1. ordered Hf0.5Zr0.5Se2, sheet, -2.4% in-plane uniaxial strain perpendicular to the shortest lattice vector: MACE-MPA-0+D3(BJ) (machine-learned potential) energy relative to the unstrained structure 5.054 meV per atom, uniaxial membrane stress (negative in compression) -1.664 N/m